1. amorphous In-Ga-Zn-O (In:Ga:Zn = 2:1:3), O atom (bonded to 1 In and 2 Zn; to 1 In and 3 Zn without the defect; 3.16 Å from the defect) at an O vacancy holding one H (charge -1; as H on metal; the missing O was bonded to 3 In and 1 Zn; nearest metals In at 2.0 Å, In at 2.1 Å, Zn at 2.4 Å, Zn at 3.2 Å and Zn at 3.2 Å): r2SCAN meta-GGA (remark: not checked against measurements; a learned potential made the glass; it may ionize in a larger cell; metals trap two of the electrons, and in HSE06 such forms are almost never as stable as charge +1; includes a lasting rearrangement of the glass; without the cell's charged background, about 0.2 eV higher per unit of positive charge; with the core hole its sign may differ) O 1s XPS binding energy shift (initial-state approximation) referenced to the mean of all O sites in the defect-free film -0.62 eV, change in the atom's initial-state O 1s binding energy on introducing the defect -0.48 eV
2. amorphous In-Ga-Zn oxide (In:Ga:Zn = 1:4:1), O atom (bonded to 3 Ga; 2.72 Å from the defect) at interstitial H (charge -1; as a hydroxyl; nearest metals Ga at 2.4 Å, Ga at 2.5 Å, Ga at 2.6 Å, Ga at 3.0 Å and In at 3.1 Å): r2SCAN meta-GGA (remark: not checked against measurements; a learned potential made the glass; metals trap two of the electrons, and in HSE06 such forms are almost never as stable as charge +1; without the cell's charged background, about 0.2 eV higher per unit of positive charge; with the core hole its sign may differ) O 1s XPS binding energy shift (initial-state approximation) referenced to the mean of all O sites in the defect-free film 0.13 eV, change in the atom's initial-state O 1s binding energy on introducing the defect 0.47 eV
3. non-crystalline Ga-Zn oxide of metal composition Ga:Zn = 1:2, O atom (bonded to 2 Ga and 2 Zn; to 1 Ga and 2 Zn without the defect; 3.75 Å from the defect) at an O vacancy (charge +2; the missing O was bonded to 1 Ga and 2 Zn; nearest metals Ga at 1.9 Å, Zn at 2.6 Å, Zn at 3.0 Å, Ga at 3.0 Å and Zn at 3.6 Å): r2SCAN meta-GGA (remark: not checked against measurements; a learned potential made the glass; without the cell's charged background, about 0.2 eV higher per unit of positive charge; with the core hole its sign may differ) O 1s XPS binding energy shift (initial-state approximation) referenced to the mean of all O sites in the defect-free film 0.40 eV, change in the atom's initial-state O 1s binding energy on introducing the defect 0.54 eV
4. non-crystalline Ga-Zn oxide of metal composition Ga:Zn = 2:1, O atom (bonded to 2 Ga and 1 Zn; 3.26 Å from the defect) at an O vacancy with one H 3.0 Å away (charge -1; as H on metal; the missing O was bonded to 2 Ga and 2 Zn; the metals nearest to the vacant site are Ga at 1.1 Å, Ga at 1.7 Å, Zn at 2.5 Å, Ga at 3.2 Å and Zn at 3.4 Å): r2SCAN meta-GGA (remark: not checked against measurements; a learned potential made the glass; metals trap two of the electrons; includes a lasting rearrangement of the glass; without the cell's charged background, about 0.2 eV higher per unit of positive charge; with the core hole its sign may differ) O 1s XPS binding energy shift (initial-state approximation) referenced to the mean of all O sites in the defect-free film -0.04 eV, change in the atom's initial-state O 1s binding energy on introducing the defect -0.12 eV
5. non-crystalline In-Zn oxide of metal composition In:Zn = 5:1, O atom (of a hydroxyl; neighbours Zn at 2.01 Å (which has 4 O), In at 2.08 Å (5 O), Zn at 2.30 Å (5 O); H at 1.000 Å; 1.0 Å from the defect) at interstitial H (charge -1; as a hydroxyl; nearest metals Zn at 2.5 Å, Zn at 2.6 Å, In at 2.7 Å, In at 2.7 Å and In at 2.8 Å): r2SCAN meta-GGA (remark: not checked against measurements; a learned potential made the glass; it may ionize in a larger cell; metals trap two of the electrons, and in HSE06 such forms are almost never as stable as charge +1; without the cell's charged background, about 0.2 eV higher per unit of positive charge; with the core hole its sign may differ) O 1s XPS binding energy shift (initial-state approximation) referenced to the mean of all O sites in the defect-free film -0.17 eV, change in the atom's initial-state O 1s binding energy on introducing the defect 0.02 eV
6. amorphous In-Ga-Zn oxide (In:Ga:Zn = 10:1:1), O atom (bonded to 3 In and 1 Zn; 3.51 Å from the defect) at interstitial H (charge +1; as a hydroxyl; nearest metals Zn at 2.5 Å, In at 2.8 Å, In at 2.9 Å, In at 3.0 Å and In at 3.0 Å): r2SCAN meta-GGA (remark: not checked against measurements; a learned potential made the glass; the structure isn't a minimum in HSE06; includes a lasting rearrangement of the glass; without the cell's charged background, about 0.2 eV higher per unit of positive charge; with the core hole its sign may differ) O 1s XPS binding energy shift (initial-state approximation) referenced to the mean of all O sites in the defect-free film 0.05 eV, change in the atom's initial-state O 1s binding energy on introducing the defect -0.22 eV
7. non-crystalline In-Zn oxide of metal composition In:Zn = 2:1, O atom (bonded to 3 In; 3.45 Å from the defect) at an O vacancy (charge +2; the missing O was bonded to 3 In; nearest metals In at 2.4 Å, In at 2.5 Å, Zn at 2.8 Å, In at 3.2 Å and In at 3.4 Å): r2SCAN meta-GGA (remark: not checked against measurements; a learned potential made the glass; without the cell's charged background, about 0.2 eV higher per unit of positive charge; with the core hole its sign may differ) O 1s XPS binding energy shift (initial-state approximation) referenced to the mean of all O sites in the defect-free film -0.26 eV, change in the atom's initial-state O 1s binding energy on introducing the defect 0.05 eV
8. non-crystalline In-Ga oxide of metal composition In:Ga = 2:1, O atom (bonded to 4 In; 3.46 Å from the defect) at interstitial H (charge -1; as a hydroxyl; nearest metals In at 2.4 Å, Ga at 2.4 Å, In at 2.6 Å, In at 2.6 Å and In at 3.1 Å): r2SCAN meta-GGA (remark: not checked against measurements; a learned potential made the glass; metals trap two of the electrons, and in HSE06 such forms are almost never as stable as charge +1; includes a lasting rearrangement of the glass; without the cell's charged background, about 0.2 eV higher per unit of positive charge; with the core hole its sign may differ) O 1s XPS binding energy shift (initial-state approximation) referenced to the mean of all O sites in the defect-free film -0.11 eV, change in the atom's initial-state O 1s binding energy on introducing the defect 0.15 eV
9. non-crystalline Ga-Zn oxide of metal composition Ga:Zn = 5:1, O atom (bonded to 2 Ga and 1 Zn; 3.42 Å from the defect) at an O vacancy (charge 0; the missing O was bonded to 2 Ga and 1 Zn; nearest metals Ga at 1.3 Å, Zn at 1.8 Å, Ga at 2.4 Å, Ga at 2.9 Å and Zn at 3.5 Å): r2SCAN meta-GGA (remark: not checked against measurements; a learned potential made the glass; with the core hole its sign may differ) O 1s XPS binding energy shift (initial-state approximation) referenced to the mean of all O sites in the defect-free film -0.41 eV, change in the atom's initial-state O 1s binding energy on introducing the defect -0.17 eV
10. non-crystalline In-Zn oxide of metal composition In:Zn = 1:1, O atom (bonded to 1 In and 2 Zn; 3.03 Å from the defect) at interstitial H (charge +1; as a hydroxyl; nearest metals Zn at 2.3 Å, Zn at 2.3 Å, Zn at 2.6 Å, Zn at 2.9 Å and In at 3.0 Å): r2SCAN meta-GGA (remark: not checked against measurements; a learned potential made the glass; without the cell's charged background, about 0.2 eV higher per unit of positive charge; with the core hole its sign may differ) O 1s XPS binding energy shift (initial-state approximation) referenced to the mean of all O sites in the defect-free film -0.03 eV, change in the atom's initial-state O 1s binding energy on introducing the defect 0.03 eV
11. In2O3 in the amorphous state, O atom (bonded to 4 In; to 3 In without the defect; 3.76 Å from the defect) at interstitial H (charge -1; as a hydroxyl; nearest metals In at 2.5 Å, In at 2.6 Å, In at 2.7 Å, In at 2.8 Å and In at 2.9 Å): r2SCAN meta-GGA (remark: not checked against measurements; a learned potential made the glass; it may ionize in a larger cell; metals trap two of the electrons, and in HSE06 such forms are almost never as stable as charge +1; includes a lasting rearrangement of the glass; without the cell's charged background, about 0.2 eV higher per unit of positive charge; with the core hole its sign may differ) O 1s XPS binding energy shift (initial-state approximation) referenced to the mean of all O sites in the defect-free film 0.24 eV, change in the atom's initial-state O 1s binding energy on introducing the defect 0.44 eV
12. amorphous In-Ga-Zn-O (In:Ga:Zn = 4:2:3), O atom (bonded to 3 In; 2.94 Å from the defect) at an O vacancy with one H 3.4 Å away (charge -1; as H on metal; the missing O was bonded to 1 In, 1 Ga and 2 Zn; the metals nearest to the vacant site are In at 1.4 Å, In at 2.1 Å, In at 2.1 Å, Zn at 3.0 Å and Ga at 3.4 Å): r2SCAN meta-GGA (remark: not checked against measurements; a learned potential made the glass; metals trap two of the electrons, and in HSE06 such forms are almost never as stable as charge +1; without the cell's charged background, about 0.2 eV higher per unit of positive charge; with the core hole its sign may differ) O 1s XPS binding energy shift (initial-state approximation) referenced to the mean of all O sites in the defect-free film -0.39 eV, change in the atom's initial-state O 1s binding energy on introducing the defect -0.09 eV